Relaxed structures from a DFT study of interstitial C in C (Fd-3m)

They can include metastable forms, forms that only their symmetry keeps from distorting, and reference structures, such as a clean host or a free molecule. Many lattices were held, and may come from another functional. Learned potentials proposed many of the starting structures, and made any amorphous part.

A supercell with the defect (97 C atoms, charge -1, net moment 1 μB), relaxed in r2SCAN:
97
Lattice="-7.1196 3.5598 3.5598 -7.1196 -5.3397 1.7799 0 1.7799 8.8994" pbc="T T T"
C -4.019 -2.245 1.328
C -2.208 -0.545 1.292
C -6.69 -4.903 2.236
C -4.925 -3.117 2.23
C -3.135 -1.396 2.212
C -1.278 0.2 2.196
C -4.887 0.439 2.241
C -5.824 -2.253 3.123
C -4.065 -0.554 3.12
C -7.556 -0.421 3.104
C -2.225 0.691 3.107
C -5.773 1.343 3.107
C -7.611 -4.042 3.163
C -6.71 -3.127 4.026
C -10.296 -2.896 3.985
C -4.94 -1.388 4.005
C -8.443 -1.281 3.991
C -3.177 0.214 4.022
C -6.657 0.45 3.996
C -8.452 2.178 3.969
C -4.877 2.236 3.979
C -3.95 1.32 4.842
C -9.342 -3.357 4.902
C -11.188 -2.123 4.879
C -7.505 -2.127 4.907
C -2.236 -0.527 4.928
C -9.342 -0.418 4.891
C -5.754 -0.428 4.892
C -7.541 1.316 4.885
C -5.768 3.1 4.892
C -8.398 -2.886 5.813
C -10.252 -1.278 5.796
C -6.63 -1.278 5.784
C -8.446 0.446 5.785
C -4.855 0.447 5.769
C -1.355 0.454 5.756
C -6.622 2.172 5.784
C -3.084 2.234 5.756
C -7.592 -3.969 6.635
C -5.779 -2.21 6.672
C -9.318 -2.128 6.718
C -11.136 -0.428 6.682
C -7.544 -0.422 6.684
C -3.99 -0.444 6.671
C -9.342 1.309 6.679
C -5.739 1.314 6.668
C -2.219 1.343 6.661
C -7.499 3.007 6.666
C -6.686 3.999 7.549
C -6.688 -3.101 7.553
C -12.017 -1.338 7.563
C -8.453 -1.279 7.604
C -4.897 -1.321 7.565
C -10.244 0.442 7.579
C -6.657 0.447 7.571
C -3.109 0.452 7.558
C -8.438 2.169 7.581
C -4.88 2.227 7.563
C -11.112 -2.228 8.444
C -7.57 -2.208 8.461
C -12.915 -0.453 8.455
C -9.341 -0.426 8.482
C -5.784 -0.44 8.46
C -11.136 1.316 8.465
C -7.55 1.316 8.467
C -3.995 1.342 8.464
C -5.781 3.122 8.455
C -8.456 -3.112 9.345
C -12.026 0.435 9.348
C -4.897 0.448 9.348
C -6.672 2.228 9.344
C -10.235 -1.336 9.352
C -6.696 -1.32 9.359
C -8.461 0.447 9.367
C -10.234 2.193 9.369
C -3.096 2.222 9.369
C -9.346 -2.227 10.247
C -5.822 -2.205 10.239
C -11.126 -0.442 10.235
C -9.347 1.339 10.234
C -5.78 1.339 10.237
C -7.564 3.128 10.214
C -7.581 -0.447 10.254
C -3.976 3.141 10.273
C -12.013 -1.329 11.135
C -6.687 0.445 11.131
C -10.242 0.482 11.1
C -8.456 2.232 11.104
C -6.676 4.012 11.113
C -8.486 -1.34 11.156
C -12.916 -0.426 12.008
C -9.369 -0.367 11.979
C -11.137 1.356 12.005
C -9.339 3.103 11.989
C -7.566 4.887 12.008
C -12.07 0.502 12.905
C -10.243 2.228 12.892

A supercell with the defect (97 C atoms, charge -1, net moment 1 μB), relaxed in HSE06:
97
Lattice="-7.1196 3.5598 3.5598 -7.1196 -5.3397 1.7799 0 1.7799 8.8994" pbc="T T T"
C -4.018 -2.244 1.328
C -2.205 -0.54 1.297
C -6.69 -4.903 2.237
C -4.924 -3.116 2.229
C -3.134 -1.393 2.214
C -1.268 0.204 2.202
C -4.888 0.438 2.241
C -5.824 -2.254 3.122
C -4.069 -0.553 3.119
C -7.556 -0.42 3.102
C -2.223 0.689 3.106
C -5.775 1.343 3.107
C -7.606 -4.046 3.163
C -6.706 -3.126 4.024
C -10.309 -2.891 3.992
C -4.941 -1.39 4.005
C -8.443 -1.281 3.991
C -3.183 0.22 4.016
C -6.658 0.45 3.996
C -8.451 2.178 3.97
C -4.88 2.237 3.981
C -3.955 1.318 4.843
C -9.344 -3.358 4.9
C -11.193 -2.117 4.884
C -7.501 -2.123 4.902
C -2.239 -0.522 4.924
C -9.342 -0.419 4.89
C -5.753 -0.428 4.891
C -7.541 1.316 4.886
C -5.77 3.1 4.893
C -8.388 -2.882 5.808
C -10.253 -1.278 5.795
C -6.629 -1.278 5.783
C -8.446 0.446 5.785
C -4.854 0.446 5.768
C -1.357 0.455 5.752
C -6.619 2.169 5.786
C -3.085 2.233 5.755
C -7.593 -3.97 6.63
C -5.778 -2.21 6.672
C -9.32 -2.13 6.713
C -11.137 -0.427 6.683
C -7.544 -0.423 6.684
C -3.99 -0.445 6.671
C -9.342 1.31 6.679
C -5.738 1.311 6.669
C -2.22 1.343 6.66
C -7.494 3.006 6.668
C -6.685 3.997 7.549
C -6.688 -3.102 7.552
C -12.016 -1.338 7.564
C -8.453 -1.282 7.601
C -4.896 -1.321 7.565
C -10.244 0.442 7.579
C -6.657 0.447 7.571
C -3.109 0.452 7.559
C -8.438 2.171 7.579
C -4.879 2.226 7.564
C -11.112 -2.228 8.444
C -7.57 -2.21 8.46
C -12.914 -0.453 8.456
C -9.342 -0.428 8.48
C -5.785 -0.44 8.46
C -11.136 1.316 8.464
C -7.551 1.316 8.467
C -3.993 1.342 8.466
C -5.78 3.121 8.455
C -8.457 -3.112 9.345
C -12.025 0.435 9.349
C -4.896 0.448 9.348
C -6.673 2.227 9.343
C -10.235 -1.337 9.352
C -6.697 -1.321 9.359
C -8.461 0.445 9.366
C -10.235 2.191 9.368
C -3.094 2.223 9.374
C -9.346 -2.228 10.248
C -5.823 -2.204 10.239
C -11.126 -0.444 10.236
C -9.347 1.337 10.234
C -5.781 1.34 10.237
C -7.566 3.129 10.212
C -7.581 -0.447 10.254
C -3.976 3.141 10.278
C -12.013 -1.33 11.136
C -6.686 0.445 11.13
C -10.241 0.479 11.102
C -8.456 2.232 11.103
C -6.677 4.012 11.112
C -8.485 -1.342 11.158
C -12.917 -0.426 12.008
C -9.367 -0.368 11.984
C -11.137 1.355 12.006
C -9.339 3.102 11.989
C -7.566 4.887 12.009
C -12.072 0.503 12.905
C -10.243 2.228 12.892

A supercell with the defect (97 C atoms, charge -1, net moment 1 μB), relaxed in PBEsol:
97
Lattice="-7.1196 3.5598 3.5598 -7.1196 -5.3397 1.7799 0 1.7799 8.8994" pbc="T T T"
C -4.018 -2.245 1.328
C -2.205 -0.539 1.295
C -6.691 -4.903 2.237
C -4.925 -3.116 2.229
C -3.134 -1.393 2.214
C -1.265 0.206 2.199
C -4.888 0.438 2.241
C -5.824 -2.254 3.122
C -4.07 -0.552 3.119
C -7.555 -0.42 3.102
C -2.222 0.685 3.105
C -5.775 1.343 3.106
C -7.606 -4.045 3.162
C -6.707 -3.127 4.024
C -10.312 -2.892 3.988
C -4.942 -1.391 4.005
C -8.442 -1.281 3.99
C -3.185 0.222 4.019
C -6.657 0.45 3.996
C -8.45 2.177 3.969
C -4.881 2.237 3.981
C -3.954 1.319 4.843
C -9.344 -3.355 4.9
C -11.194 -2.117 4.885
C -7.5 -2.123 4.901
C -2.238 -0.521 4.924
C -9.342 -0.419 4.89
C -5.752 -0.428 4.891
C -7.541 1.316 4.886
C -5.77 3.1 4.893
C -8.386 -2.883 5.811
C -10.253 -1.277 5.795
C -6.628 -1.277 5.784
C -8.446 0.446 5.785
C -4.853 0.446 5.768
C -1.357 0.455 5.752
C -6.618 2.168 5.785
C -3.086 2.233 5.755
C -7.594 -3.972 6.63
C -5.779 -2.21 6.672
C -9.322 -2.129 6.714
C -11.137 -0.427 6.684
C -7.544 -0.423 6.684
C -3.989 -0.445 6.671
C -9.342 1.31 6.679
C -5.737 1.311 6.669
C -2.22 1.343 6.661
C -7.493 3.006 6.668
C -6.686 3.996 7.549
C -6.688 -3.101 7.552
C -12.017 -1.338 7.564
C -8.453 -1.282 7.601
C -4.897 -1.321 7.565
C -10.244 0.443 7.579
C -6.656 0.447 7.571
C -3.109 0.452 7.559
C -8.438 2.171 7.579
C -4.879 2.226 7.564
C -11.112 -2.228 8.444
C -7.57 -2.209 8.46
C -12.914 -0.453 8.456
C -9.342 -0.427 8.481
C -5.785 -0.44 8.461
C -11.136 1.316 8.465
C -7.551 1.316 8.467
C -3.993 1.342 8.466
C -5.78 3.121 8.455
C -8.457 -3.112 9.346
C -12.026 0.435 9.349
C -4.896 0.448 9.348
C -6.673 2.227 9.343
C -10.235 -1.337 9.352
C -6.697 -1.32 9.359
C -8.461 0.446 9.367
C -10.236 2.191 9.368
C -3.094 2.223 9.374
C -9.346 -2.228 10.248
C -5.824 -2.204 10.24
C -11.126 -0.444 10.236
C -9.346 1.337 10.234
C -5.781 1.34 10.237
C -7.566 3.129 10.212
C -7.581 -0.447 10.255
C -3.975 3.139 10.279
C -12.014 -1.33 11.136
C -6.686 0.445 11.129
C -10.243 0.479 11.102
C -8.456 2.231 11.103
C -6.677 4.012 11.112
C -8.485 -1.342 11.158
C -12.917 -0.426 12.008
C -9.365 -0.369 11.983
C -11.137 1.355 12.005
C -9.339 3.102 11.989
C -7.566 4.887 12.009
C -12.073 0.504 12.904
C -10.243 2.228 12.892

A supercell with the defect (97 C atoms, charge -1, net moment 1 μB), relaxed in RPBE:
97
Lattice="-7.1196 3.5598 3.5598 -7.1196 -5.3397 1.7799 0 1.7799 8.8994" pbc="T T T"
C -4.018 -2.244 1.328
C -2.205 -0.539 1.295
C -6.691 -4.903 2.237
C -4.925 -3.116 2.229
C -3.134 -1.392 2.213
C -1.266 0.206 2.199
C -4.888 0.438 2.241
C -5.824 -2.254 3.122
C -4.07 -0.552 3.119
C -7.555 -0.421 3.102
C -2.222 0.686 3.105
C -5.775 1.343 3.106
C -7.607 -4.044 3.162
C -6.707 -3.127 4.024
C -10.311 -2.892 3.988
C -4.942 -1.39 4.005
C -8.442 -1.281 3.99
C -3.185 0.222 4.019
C -6.657 0.45 3.995
C -8.45 2.177 3.969
C -4.88 2.237 3.981
C -3.954 1.32 4.843
C -9.344 -3.356 4.9
C -11.193 -2.117 4.885
C -7.5 -2.124 4.901
C -2.238 -0.521 4.925
C -9.342 -0.419 4.89
C -5.753 -0.428 4.891
C -7.541 1.316 4.886
C -5.769 3.1 4.893
C -8.387 -2.883 5.811
C -10.253 -1.278 5.795
C -6.628 -1.278 5.784
C -8.446 0.446 5.785
C -4.853 0.446 5.768
C -1.356 0.455 5.752
C -6.618 2.169 5.785
C -3.086 2.233 5.755
C -7.594 -3.972 6.63
C -5.779 -2.211 6.672
C -9.322 -2.13 6.714
C -11.137 -0.427 6.683
C -7.544 -0.423 6.684
C -3.99 -0.445 6.671
C -9.342 1.31 6.679
C -5.737 1.311 6.669
C -2.22 1.343 6.66
C -7.493 3.007 6.668
C -6.685 3.996 7.549
C -6.688 -3.102 7.552
C -12.017 -1.338 7.564
C -8.453 -1.282 7.601
C -4.897 -1.321 7.565
C -10.244 0.443 7.579
C -6.656 0.447 7.571
C -3.109 0.452 7.559
C -8.438 2.171 7.58
C -4.879 2.226 7.564
C -11.112 -2.228 8.444
C -7.57 -2.21 8.46
C -12.914 -0.453 8.456
C -9.342 -0.427 8.481
C -5.785 -0.44 8.461
C -11.136 1.316 8.465
C -7.551 1.317 8.467
C -3.993 1.342 8.466
C -5.78 3.121 8.455
C -8.457 -3.112 9.346
C -12.026 0.435 9.349
C -4.896 0.448 9.348
C -6.672 2.227 9.343
C -10.235 -1.337 9.352
C -6.697 -1.32 9.359
C -8.461 0.446 9.367
C -10.236 2.191 9.368
C -3.094 2.223 9.374
C -9.346 -2.228 10.248
C -5.823 -2.204 10.24
C -11.127 -0.444 10.236
C -9.346 1.337 10.234
C -5.781 1.34 10.237
C -7.566 3.129 10.212
C -7.581 -0.447 10.254
C -3.976 3.139 10.278
C -12.014 -1.331 11.136
C -6.686 0.445 11.129
C -10.243 0.479 11.102
C -8.456 2.231 11.103
C -6.677 4.012 11.112
C -8.485 -1.342 11.158
C -12.917 -0.426 12.008
C -9.365 -0.369 11.983
C -11.137 1.355 12.005
C -9.339 3.102 11.989
C -7.566 4.887 12.009
C -12.073 0.504 12.904
C -10.243 2.228 12.892
